DFT results

crystal; space group; system; method; WF [eV]
MnFe4Ga; P-1; (1-11) surface plane; r²SCAN; 4.1